{"compound": "amorphous In-Ga-Zn oxide (In:Ga:Zn = 5:1:6)", "system": "O atom (bonded to 1 In and 2 Zn at 1.92 to 2.09 Å), defect-free, quenched sample 1", "method": "r2SCAN with semicore states", "remark": "such values missed their lab check; a learned potential made the glass", "quadrupole coupling C_Q of ¹⁷O [MHz]": 3.97}
{"compound": "amorphous In-Zn oxide (In:Zn = 2:1)", "system": "O atom (bonded to 1 In and 2 Zn at 1.88 to 2.07 Å), defect-free, quenched sample 2", "method": "LAK on r2SCAN geometries", "remark": "such values missed their lab check; a learned potential made the glass; the sign means little, as η is near 1", "quadrupole coupling C_Q of ¹⁷O [MHz]": 2.16}
{"compound": "amorphous InGaZnO4 (cooled at 3 K/ps)", "system": "O atom (bonded to 2 Ga and 1 Zn; 3.96 Å from the defect) at interstitial H (charge -1; as H on metal; nearest metals In at 1.8 Å, Ga at 2.1 Å, Ga at 2.6 Å, Ga at 2.8 Å and Ga at 2.8 Å)", "method": "r2SCAN", "remark": "such values missed their lab check; a learned potential made the glass; usually not the lowest form at this charge; includes a lasting rearrangement of the glass", "quadrupole coupling C_Q of ¹⁷O [MHz]": 4.59, "field-gradient asymmetry η": 0.22}
{"compound": "non-crystalline In–Ga–Zn oxide with [In]:[Ga]:[Zn] = 2:1:1", "system": "O atom (bonded to 3 In and 1 Zn at 2.04 to 2.40 Å), melt-quench model no. 7, without defects", "method": "LAK on r2SCAN geometries", "remark": "such values missed their lab check; a learned potential made the glass", "quadrupole coupling C_Q of ¹⁷O [MHz]": 2.34}
{"compound": "non-crystalline In–Ga–Zn oxide with [In]:[Ga]:[Zn] = 4:1:1", "system": "O atom (bonded to 3 In and 1 Ga; 2.73 Å from the defect) at an O vacancy holding two H (charge 0; as two H on metals; the missing O was bonded to 2 In, 1 Ga and 1 Zn; nearest metals Ga at 2.0 Å, In at 2.4 Å, Zn at 2.4 Å, In at 2.5 Å and In at 3.2 Å)", "method": "LAK on r2SCAN geometries", "remark": "such values missed their lab check; a learned potential made the glass", "quadrupole coupling C_Q of ¹⁷O [MHz]": -1.76}
{"compound": "amorphous In2O3 (a-In2O3)", "system": "O atom (bonded to 3 In at 2.14 to 2.15 Å), melt-quench model no. 1, without defects", "method": "LAK on r2SCAN geometries", "remark": "such values missed their lab check; a learned potential made the glass", "quadrupole coupling C_Q of ¹⁷O [MHz]": 3.53}
{"compound": "a-Ga-Zn-O (cation ratio Ga:Zn = 1:2)", "system": "O atom (bonded to 3 Zn at 1.87 to 1.91 Å), melt-quench model no. 1, without defects", "method": "r2SCAN with semicore states", "remark": "such values missed their lab check; a learned potential made the glass", "quadrupole coupling C_Q of ¹⁷O [MHz]": 5.03}
{"compound": "non-crystalline In–Ga–Zn oxide with [In]:[Ga]:[Zn] = 3:1:2", "system": "O atom (bonded to 3 In and 1 Zn; 3.56 Å from the defect) at interstitial H (charge -1; as a hydroxyl; nearest metals In at 2.6 Å, In at 2.6 Å, Ga at 2.7 Å, Zn at 2.8 Å and In at 3.1 Å)", "method": "HSE06 on r2SCAN geometries", "remark": "such values missed their lab check; a learned potential made the glass; it may ionize in a larger cell; metals trap two of the electrons, and in HSE06 such forms are almost never as stable as charge +1", "quadrupole coupling C_Q of ¹⁷O [MHz]": 2.40}
{"compound": "amorphous In-Ga-Zn oxide (In:Ga:Zn = 1:1:4)", "system": "O atom (bonded to 1 In, 1 Ga and 1 Zn at 1.82 to 2.19 Å), defect-free, quenched sample 2", "method": "HSE06 on r2SCAN geometries", "remark": "such values missed their lab check; a learned potential made the glass; the sign means little, as η is near 1", "quadrupole coupling C_Q of ¹⁷O [MHz]": -5.00}
{"compound": "a-Ga-Zn-O (cation ratio Ga:Zn = 1:5)", "system": "O atom (bonded to 1 Ga and 2 Zn; 2.84 Å from the defect) at interstitial H (charge -1; as H on metal; nearest metals Ga at 1.6 Å, Zn at 2.0 Å, Zn at 2.8 Å, Zn at 2.9 Å and Zn at 3.1 Å)", "method": "LAK on r2SCAN geometries", "remark": "such values missed their lab check; a learned potential made the glass; usually not the lowest form at this charge; includes a lasting rearrangement of the glass", "quadrupole coupling C_Q of ¹⁷O [MHz]": 3.07}
{"compound": "a-In-Ga-O (cation ratio In:Ga = 1:1)", "system": "O atom (bonded to 3 In and 1 Ga at 1.85 to 2.40 Å), melt-quench model no. 4, without defects", "method": "HSE06 on r2SCAN geometries", "remark": "such values missed their lab check; a learned potential made the glass", "quadrupole coupling C_Q of ¹⁷O [MHz]": 3.03}
{"compound": "a-Ga-Zn-O (cation ratio Ga:Zn = 1:1)", "system": "O atom (bonded to 3 Ga; 2.78 Å from the defect) at interstitial H (charge +1; as a hydroxyl; nearest metals Ga at 2.4 Å, Ga at 2.5 Å, Ga at 2.5 Å, Zn at 2.6 Å and Zn at 2.7 Å)", "method": "LAK on r2SCAN geometries", "remark": "such values missed their lab check; a learned potential made the glass", "quadrupole coupling C_Q of ¹⁷O [MHz]": 4.02}